Calculated properties

| crystal | symmetry | system | method | result |
|---|---|---|---|---|
| In4O4SSe | Pmmm | +2% biaxial strain in the (001) plane, other dimensions held | PBEsol | energy difference ΔE with respect to the unstrained lattice 9.700 meV per atom; average in-plane stress (tensile positive) 4.513 GPa |
| GeBi₂S₂Te₂ | Imm2 | keeping the GeIn₂S₂Te₂ lattice | LDA | calculated E_gap 0.00 eV |